Computed values

1. near-interface oxygen vacancy in a-La<sub>2</sub>O<sub>3</sub>/a-HfO<sub>2</sub>, 1.2 Å deep in the a-HfO<sub>2</sub> layer measured from interface 2, bonded to 3 Hf and 1 La: DFT (r2SCAN) (remark: one site in one model; a metastable level in HSE06; the glass itself may hold the carrier; the same calculation in HSE06 missed its lab check) +1/0 trap level above the valence band edge of amorphous La<sub>2</sub>O<sub>3</sub> 3.21 eV
2. O vacancy with added H near the amorphous La<sub>2</sub>O<sub>3</sub>/amorphous SiO<sub>2</sub> interface, distance from interface 1 into the amorphous La<sub>2</sub>O<sub>3</sub>: 3.1 Å: TASK (remark: one site in one model; the glass itself may hold the carrier; the same calculation in HSE06 missed its lab check) 0/-1 trap level above the valence band edge of amorphous La<sub>2</sub>O<sub>3</sub> 4.09 eV